DFT results

WNi3Pt12 (P4/mmm); r²SCAN; tungsten electric field gradient (V$_{zz}$) 1.21 ×10²¹ V/m²; tungsten electric field gradient (EFG) asymmetry parameter 0.00
Hf3NiPdAuAl3 (P-6); r²SCAN; gold electric field gradient (V$_{zz}$) 14.8 ×10²¹ V/m²; gold electric field gradient (EFG) asymmetry parameter 0.00; Au NQCC (absolute value) 196 MHz; highest ν$_{NQR}$(Au) 98.2 MHz
ScHfZn$_2$ (P4/mmm, tetragonal); r²SCAN; scandium electric field gradient (V$_{zz}$) -1.15 ×10²¹ V/m²; scandium electric field gradient (EFG) asymmetry parameter 0.01; highest ν$_{NQR}$(Sc) 1.31 MHz; hafnium electric field gradient (V$_{zz}$) 5.47 ×10²¹ V/m²; hafnium electric field gradient (EFG) asymmetry parameter 0.35